Calculated properties

Within B2GP-PLYP-D3(BJ)//ωB97X-D3(BJ), the gas-phase dissociative ionization e⁻ + MoCp2Cl2 → MoCp2Cl⁺ + Cl + 2 e⁻ (remark: not checked against measurements; a ground state's spin is unsure) is found to have a thermochemical reaction threshold ΔE(0 K) of 9.14 eV. the gas-phase ion-pair formation e⁻ + TaF4(OtBu) → TaF3(OtBu)⁺ + F⁻ + e⁻ was studied in ωB97M-V//ωB97X-D3(BJ) (remark: not checked against measurements), where its thermochemical reaction threshold ΔE(0 K) equals 9.07 eV.